Calculated properties

According to r²SCAN, Sr2AgNpO6 (space group C2/m) has an average electron effective mass of 4.80 m_e.
At the r2SCAN+U level, FeO6OsSr2 (space group Fm-3m) shows an average electron effective mass of 1.60 m_e.
At the r²SCAN level, CaO (space group P63/mmc) shows an average electron effective mass of 0.45 m_e. Experiment gives CaO (phase not stated) an electron mass of 0.68 m_e (700 to 800 K, polaron, Hall mobility).
According to r²SCAN, Nb2MoO8 (space group P1) has an average electron effective mass of 1.40 m_e.
At the r2SCAN+rVV10 level, Ag2MgSiSe4 (space group I-42m) shows an average electron effective mass of 0.18 m_e.
At the r²SCAN level, β-BaO6P2 shows an average electron effective mass of 0.50 m_e.
At the r²SCAN level, delafossite CuScO2 (space group R-3m) shows an average electron effective mass of 0.75 m_e.
According to r2SCAN+U, Ba2HoO6U (space group I4/m) has an average electron effective mass of 3.40 m_e.